First-principles data

According to r2SCAN+D3(BJ), orthorhombic Al3GaP2As2 (#38) (-0.8% axial strain in the [100] direction) has an energy relative to the unstrained cell of 0.565 meV/atom and a uniaxial stress, positive in tension of -1.065 GPa.
At the vdW-DF-C09 level, rhombohedral Mg2Pb2SnS5 (#160) (-1.2% axial strain in the [0001] direction) shows an energy relative to the unstrained cell of 0.778 meV/atom and a uniaxial stress, positive in tension of -0.903 GPa.
According to GFN1-xTB (tight binding), SnSi3Ge6 (Cm) (+3.38% shear strain between [010] and [100]) has an energy relative to the unstrained cell of 2.352 meV/atom and a shear stress of 0.915 GPa.
According to EAM (force field), orthorhombic MgPt5 (#65) (-0.75% axial strain in the [100] direction) has an energy relative to the unstrained cell of 0.279 meV/atom and a uniaxial stress, positive in tension of -0.776 GPa.